Calculated properties

* OH-terminated amorphous SiO2 (4.1 OH nm⁻²), band of the bend of OH bonded to Si (the highest in wavenumber of 3 such; one mode per cell) at the reacting site before the step O-H* + SiMe3(NMe2) → O-SiMe2(NMe2)* + CH4, A_cell = 1.5 nm²: rev-vdW-DF2 (remark: not checked against measurements; one small patch, and a learned potential made the glass) out-of-plane IR intensity per cell 22 km/mol
* m-HfO2, pair made of an interstitial copper atom and substitutional lanthanum on the hafnium site (Cu_i–La_Hf), μ_tot(q = +1) = 1 μB, μ_tot(q = 0) = 0 μB: r²SCAN (remark: the host also self-traps holes; such energies were too low in their lab check) vertical emission energy for radiative hole capture at charge state 0 0.31 eV, vertical photoionization energy for hole emission from charge state +1 3.22 eV